Simulation summary

Calculations on C10H8N2S2 (#14) (P = 3 GPa) with r2SCAN+D3(BJ) yield an electron effective mass m* of 1.13 m₀.
Calculations on Cs2PdF3Br (#38) with HSE06 (remark: doubtful) yield an electron effective mass m* of 2.01 m₀.
With vdW-DF2, we obtain for Ba2Al2O5 (#123) (P = 5 GPa) an electron effective mass m* of 0.42 m₀.
Calculations on ZrGa2F8 (#12) (at the lattice parameters of TiGa2F8) with PBEsol (remark: doubtful) yield an electron effective mass m* of 6.43 m₀.